Calculated properties

* NiAl (nickel monoaluminide) [Pm-3m], off-center N_Ni paired with off-center O_Ni, CsCl-type, 108-site supercell, N–O distance 4.30 Å, lattice-site separation 4.96 Å, no common host neighbors, N coordinated by 4 Al and 1 Ni, O by 3 Al and 1 Ni: r²SCAN relaxation volume change ΔV_rel on pairing 0.7 Å3, max. displacement of a matrix atom 0.30 Å, Bader charge on N -2.23 e, shortest nitrogen-aluminum distance 1.92 Å, off-centre shift of nitrogen relative to its lattice site 1.23 Å, Bader charge on O -1.68 e